Calculated properties

According to r²SCAN with the coupling to phonons, Zr3NbGa2 (space group P-3m1) has a Sommerfeld coefficient γ in r2SCAN of 17.04 mJ/(mol K²).
At the r²SCAN with the coupling to phonons level, orthorhombic LiN (space group Immm, orthorhombic) shows a Sommerfeld coefficient γ in r2SCAN of 1.06 mJ/(mol K²).
At the r²SCAN with the coupling to phonons level, monoclinic IrMg2H4 (space group C2/m, monoclinic) shows a Sommerfeld coefficient γ in r2SCAN of 2.94 mJ/(mol K²).
According to r²SCAN with the coupling to phonons, ScPdH3 (space group Cmcm) has a Sommerfeld coefficient γ in r2SCAN of 5.82 mJ/(mol K²).
At the r²SCAN with the coupling to phonons level, tetragonal Au2Sc (space group I4/mmm, tetragonal) shows a Sommerfeld coefficient γ in r2SCAN of 2.75 mJ/(mol K²).
According to r²SCAN with the coupling to phonons, tetragonal PtLaSi3 (space group I4mm, tetragonal) has a Sommerfeld coefficient γ in r2SCAN of 4.17 mJ/(mol K²).
At the r²SCAN with the coupling to phonons level, PbThSe (space group P4/nmm) shows a Sommerfeld coefficient γ in r2SCAN of 2.85 mJ/(mol K²).
At the r²SCAN with the coupling to phonons level, cubic GaZnPt6 (space group Fm-3m, cubic) shows a Sommerfeld coefficient γ in r2SCAN of 23.89 mJ/(mol K²).